[rev-vdW-DF2] HCOOH(a) → HCOO(a) + H(a) on the Mo(321) surface with a preadsorbed chlorine density of 7.2 atoms/nm², 1.11 nm² of surface per periodic cell: dTS(O-H), breaking bond = 1.24 Å, magnitude of the TS imaginary frequency with the slab atoms held fixed = 1117 cm-1, net charge on the adsorbate at the saddle point (Bader partitioning) = -0.37 e, ZPE difference between transition state and initial state = -0.14 eV
[rev-vdW-DF2//r²SCAN+rVV10] 4H-SiC(0001̄) terminated by one H per top-layer C atom, after adsorption of 6.1 HCl nm⁻², removal of one surface atom as CCl4(g), simulation cell with a 0.98 nm² cross-section parallel to the surface (remark: not checked against measurements; a rebuilt layer, which a real surface needn't reach; an upper bound; on the hexagonally stacked one of this polytype's two terraces): removal energy at the easiest site found, with any ligands taken from the surface = 9.76 eV
[DFT-HSE06] interstitial hydrogen in amorphous indium antimony oxide (In:Sb = 5:1), mean over sites, EF = E_CBM, vs. ½H₂ (remark: a learned potential made the glass; not checked against measurements): E^f (q = +1) = -1.27 eV, q = -1 formation energy (hydride-only data for q = -1) = 1.66 eV
[DFT-HSE06] an O vacancy near the interface of orthorhombic Hf0.5Zr0.5O2(100) on amorphous SiO2, 3.0 Å into the orthorhombic Hf0.5Zr0.5O2 from interface 1, total charge +2, reaction: H in the O vacancy + H on a nearby anion → the vacancy + H2 (remark: one path at one site in one model; the reactants have a lower arrangement; not checked against measurements): forward reaction barrier = 0.59 eV, reaction energy (negative = exothermic) = 0.24 eV
[PBEsol ΔSCF on r²SCAN+rVV10 geometries] hydroxylated (001) surface of monoclinic HfO₂ with 7.6 bridging OH groups per nm², surface O atom (bonded to H and 2 Hf; donating an H bond to O; 0.2 Å below the adsorbate-free surface's top heavy atom) beside the adsorbed product of the step O-HfCl3* + H2O → O-HfCl2(OH)* + HCl (earlier: HfCl4 binds at O-H and loses Cl as HCl), surface concentration Γ = 0.95 nm⁻² (remark: its lab check passed, but had no case like this; the product may have lower forms): O 1s binding energy (referenced to the vacuum level of the adsorbate-free surface, calibrated to one measured line) = 536.26 eV, XPS chemical shift of O 1s from the substrate component = 0.86 eV
[DFT-HSE06] Pd₂In [Pnma] (remark: not checked against measurements): specific Sharvin conductance, (111) plane = 0.588 ×10¹⁵ S/m², mean ballistic G/A, averaged over all planes = 0.578 ×10¹⁵ S/m²
[RPBE//rev-vdW-DF2] Rh(MeCp)(chd) adsorbed on Rh(211) precovered with 1.7 (MeCp) per nm², 1.78 nm² cell, chd: 1,3-cyclohexadiene (remark: the same calculation in rev-vdW-DF2 missed its lab check on clean surfaces; an adsorbed state may be short-lived; the layer has a lower arrangement that the search missed): adsorption energy E_ads (negative = bound) = 0.43 eV
[r²SCAN+rVV10] single Pd adatom at a type-A step edge (square microfacet) of Ti(0001) (remark: this method missed its lab check on barriers): terrace hopping barrier, upper terrace = 0.155 eV, energy barrier for hops parallel to the step, at its lower edge = 0.300 eV, activation energy for hopping down over the step edge, starting at the upper edge = 1.120 eV, Schwoebel barrier for hopping over the step edge (descent saddle less terrace saddle) = 0.955 eV, activation energy for step descent via the exchange mechanism, starting at the upper edge = 0.346 eV, EES (exchange), descent saddle relative to terrace saddle = 0.180 eV
[PBEsol at r²SCAN's lattice] gallium(III) nitride, Sc–F defect pair (Sc_Ga–F_N), charge state +2, Cs symmetry: fluorine–scandium bond distance in the defect center = 2.081 Å
[r²SCAN+rVV10//rev-vdW-DF2] (CH₃)₂NNH₂* → CH₃N(CH₂)NH₂* + H* on Ir(111) precovered with 1.9 hfac nm⁻², 1.61 nm² cell, hfac: hexafluoroacetylacetonate (remark: the same calculation in rev-vdW-DF2 missed its lab check on clean surfaces' barriers; any barrier to entering the layer is left out): transition-state energy relative to the gas-phase reactant = -1.85 eV
[DFT-r2SCAN] Zn₂SnO₄ (P₄₁₂₂) with a 3.12% Sb fraction on the Zn sublattice (7.7×10²⁰ cm⁻³), neutral dopants periodically arranged on sites of symmetry 2 with 4-fold oxygen coordination, undoped lattice constants from r2SCAN, SOC omitted (remark: not checked against measurements): rigid-band Fermi level above the CBM of the pristine host at the same electron density = 0.966 eV, density of states at the Fermi energy for a rigid-band model of the pristine host with equal electron density = 1.5e+21 per eV per cm³
[HISS] interstitial hydrogen in amorphous indium tungsten oxide (In:W = 5:1) (remark: a learned potential made the glass; not checked against measurements): σ_sites of the minimum single-hop proton hopping barrier to another O, q = +1 = 0.40 eV
[r²SCAN+rVV10] α-cristobalite SiO2(101) with 4.9 single silanols per nm², reaction O-AlMe2* + AcOH → O-AlMe(OAc)* + CH4 (co-reactant's ligand exchange; following O-H* + AlMe3 → O-AlMe2* + CH4; the grafted Al is bonded to one O and one OH of the surface), 1.63 nm² cell: top of the slab's occupied states referenced to vacuum before the step = -6.67 eV, position of the initial slab's lowest empty electronic state relative to E_vac = -1.56 eV, change in the supercell dipole moment along the outward surface normal from the pre-reaction surface to the TS = 0.47 e Å
[DFT-HSE06] a Si vacancy near the interface of pseudomorphic Si on Si0.75Ge0.25(001), 7.6 Å into the Si0.75Ge0.25 from interface 1, at a site bonded to 1 Ge + 3 Si, Fermi level at the VBM of Si0.75Ge0.25, against Si (remark: one site in one model; not checked against measurements): defect formation energy E_f for q = +2 = 4.06 eV, defect formation energy E_f for q = +1 = 3.94 eV, defect formation energy E_f for q = -1 = 4.52 eV, defect formation energy E_f for q = -2 = 5.32 eV
[transition-state theory on r²SCAN+rVV10] clean GaN(10-10), reaction NH3(g) → NH2* + H* (dissociative adsorption; NH2 goes to the In atom and H to the N atom) at two bonded surface atoms (bare In and bare N), 1.32 nm² cell (remark: this method missed its lab check on barriers): log₁₀ of the first-order rate constant for reaction from the adsorbed state, in s⁻¹, at 700 °C = 9.4, log₁₀ of the first-order rate constant for reaction from the adsorbed state, in s⁻¹, at 900 °C = 10.1, log₁₀ of the first-order rate constant for reaction from the adsorbed state, in s⁻¹, at 1100 °C = 10.5
[r²SCAN+rVV10] Al at the coincidence interface of Mo(110) with two sheets of graphene, solute density one per 1.12 nm², 16:22 coincidence cell, 6.2° rotation, graphene strained by -0.1% and -2.6% (remark: the same calculation in r2SCAN missed its lab check; an idealized interface, with no sites tried inside the graphene): Rice-Wang change in cleavage work per impurity atom (negative when embrittling), impurity left on the Mo side of the cleaved interface = -0.27 eV, work of separation with solute minus that without, per area (solute on the Mo side of the fracture) = -0.04 J/m2
[r²SCAN + one-dimensional multiphonon theory with HSE06 coupling] rutile germania [P4₂/mnm], Hg-for-Ge substitution (Hg_Ge), spin state with total moment 1 μB for defect charge -1 and 0 μB for defect charge -2 (remark: from an extrapolated curve; other routes probably dominate; such values missed their lab check badly, and real capture can be far faster): direct multiphonon hole capture cross-section at room temperature, charge state -2 = 2.8e-23 cm²
[ωB97M-V//r²SCAN+rVV10] fluorine-terminated rutile SnO₂(110) at 9.3 F nm⁻², reaction Sn(tfac)3* + F* → Sn vacancy + SnF(tfac)3(g) (tfac = trifluoroacetylacetonate) at a top Sn atom (originally bonded to 5 O and 1 F), simulation cell with a 1.29 nm² cross-section parallel to the surface (remark: not checked against measurements; a state may be metastable; crowded by its periodic images; sensitive to the slab's thickness): E_des(etch product) = 3.63 eV
[PBE0-D3(BJ) on a saddle from the learned potential OrbMol-v2] gas-phase abstraction reaction of Br atoms with Sn(CH₃)₄ to give Sn(CH₂)(CH₃)₃ and HBr (remark: not checked against measurements; DFT didn't confirm this saddle): TS electronic energy relative to isolated reactants (doublet surface) = 21.6 kJ mol⁻¹
[transition-state theory with Eckart tunneling on r²SCAN-D4//ωB97X-D3(BJ)] the gas-phase abstraction CoH(PF3)4 + H → Co(PF3)4 + H2 (remark: not checked against measurements; in ωB97M-V at 300 °C it's limited by collisions, so only an upper bound; part of the path wasn't followed, so the barrier may be higher; overstated, as the saddle lies below the reactants): decadic logarithm of the reaction rate constant in cm³ per molecule per second at 100 °C in the high-pressure limit = -8.7, decadic logarithm of the reaction rate constant in cm³ per molecule per second at 200 °C in the high-pressure limit = -8.6, decadic logarithm of the reaction rate constant in cm³ per molecule per second at 300 °C in the high-pressure limit = -8.6, decadic logarithm of the reaction rate constant in cm³ per molecule per second at 400 °C in the high-pressure limit = -8.5
[ωB97M-V//ωB97X-D3(BJ)] gas-phase abstraction Sn(N(CH₃)₂)4 + CH₃ → Sn(CH₃NCH₂)(N(CH₃)₂)3 + CH₄: heat of reaction ΔH at 298 K = -64.6 kJ mol⁻¹, ΔrG(100 °C, 1 bar) = -70.6 kJ mol⁻¹, ΔrG(200 °C, 1 bar) = -72.2 kJ mol⁻¹, ΔrG(300 °C, 1 bar) = -73.8 kJ mol⁻¹, ΔrG(400 °C, 1 bar) = -75.3 kJ mol⁻¹
[r²SCAN+rVV10] tetragonal (P42/nmc) ZrO2 with Sc on 6.25% of the cation sites and W on 3.12% of the cation sites, stress-free, one quasi-random Zr29Sc2WO64 cell (remark: not checked against measurements): minimum pseudocubic lattice parameter = 5.079 Å, intermediate pseudocubic lattice constant = 5.079 Å, longest pseudocubic lattice parameter = 5.193 Å
[r²SCAN+rVV10] (0001) surface of β-Si₃N₄ with NH₂ and NH coverages of 6.0 and 6.0 nm⁻², O atom (in C2CoNO3; bonded to C; one of 2 alike) of the adsorbed product of the step Co(CO)3(NO) → Co(CO)2(NO)* + CO, surface concentration Γ = 0.67 nm⁻² (remark: the product may have lower forms): O–C bond length = 1.15 Å, vertical offset Δz from the highest non-H atom of the pre-adsorption surface = 3.3 Å
[r²SCAN on HSE06 geometries] sapphire (aluminum oxide), Tc-for-Al substitution (Tc_Al), charge 0, spin 1, about C1 symmetry, nucleus: Al with 6 O at 1.85 to 1.96 Å, 2.84 Å from the atom with the most spin: e²qQ/h of ²⁷Al = -1.77 MHz, net unpaired spin inside the atomic Voronoi polyhedron = 0.002 electrons
[HSE06-D3(BJ)//r²SCAN+rVV10] Si(100)-(2×1), with one F on each dimer atom, etch step F(g) → F (on the site's neighbour Si), with the surface's Si-Si parted (the first reaction of F• near the Si-Si back bond of (*Ge)(*Si)(*SiF)SiF; Ge in place of one of the site's Si neighbours), 1.18 nm² cell (remark: not checked against measurements): reaction energy from separated reactants to product = -3.10 eV
[r²SCAN on HSE06 geometries] baddeleyite (zirconium dioxide), vacancy–Ge defect pair (V_O–Ge_Zr), charge +1, spin 1/2, on the O site with 3 Zr at a mean 2.09 Å, about C1 symmetry, nucleus: O with 3 Zr at 2.10 to 2.20 Å, 2.45 Å from the atom with the most spin (remark: this charge is never the stable one; the sign means little, as η is near 1): quadrupolar coupling constant χ of oxygen-17 = 0.30 MHz
[DFT-r2SCAN] one Cl atom replacing one O atom in amorphous Ga-Zn oxide (Ga:Zn atomic ratio 1:2), at an O position whose bonds to Zn were 1.90, 1.92, 1.95 and 2.04 Å long before the defect was created (remark: a learned potential made the glass; not checked against measurements; one site in one model; may include the glass's own relaxation; includes a lasting rearrangement of the glass): Fermi level, counted upwards from the conduction band minimum, at which the ion takes two electrons and parts into a neutral O vacancy and a distant ion (charge +1) = 0.01 eV
[RPBE on r²SCAN geometries] initially bare Al(111), then modified (added F: 14.5 per nm²), recoil ejection of AlF from the surface, kick along the outward normal to the group AlF as a whole, which has 1 Al-Al and 4 Al-F bonds to the surface and whose Al lies 1.46 Å below the highest atom, 0.83 nm² cell at 0 K (remark: the same calculation in r2SCAN missed its lab check on differences between elements' cohesive energies): neutral AlF removal energy at frozen geometry = 6.52 eV
[DFT-PBEsol] diffusion of the pair of substitutional S and a vacancy on Al sites along the Σ5 (310)[001] symmetric tilt grain boundary in CsCl-type RuAl (remark: not checked against measurements; the defect's lowest form includes an antisite, and might come apart; not relaxed in its magnetic state; a lower path may exist): lowest-direction migration energy relative to bulk = -1.37 eV, migration barrier in the easiest direction minus the bulk's, plus the segregation energy = -3.67 eV
[DFT-r2SCAN] Ga3AlP4 [P-43m], interstitial Ni, an ordered alloy: net atomic charge of Ni from Bader analysis, defect charge state +1 = 0.20 e, net atomic charge of Ni from Bader analysis, defect charge state 0 = 0.00 e
[DFT-r2SCAN] one additional O atom incorporated in an amorphous ZrB₂ matrix, one supercell, lowest-energy site, Zr at 2.15, 2.16, 2.16, 2.30 and 2.49 Å, without ZPE (remark: not checked against measurements; a most stable site has a host atom moved to another place, and a lower one may have been missed; a learned potential made the glass): solution energy per atom at the most stable site relative to triplet O₂ gas = -4.18 eV
[harmonic transition-state theory on r²SCAN+rVV10//rev-vdW-DF2] the reaction Ni(EtCp)2* → Ni(EtCp)* + (EtCp)* on Ni/Si-terminated NiSi(111) precovered with 2.6 Si per nm², 1.54 nm² cell (remark: the same calculation in rev-vdW-DF2 missed its lab check on clean surfaces' barriers; DFT didn't follow the whole path; may be too fast, as any rise to the separated fragments isn't counted): log10(k1/s⁻¹), forward step, T = 200 °C = -1.1, log10(k1/s⁻¹), forward step, T = 300 °C = 1.3, log10(k1/s⁻¹), forward step, T = 400 °C = 3.0, log10 of the reactive sticking coefficient at 300 °C = -4.4